Calculated properties

[LAK] AlSb in F-43m, (110) surface, 8.8 Å film (remark: doubtful: it includes the strain energy of another functional's geometry): surface formation energy = 0.67 J/m²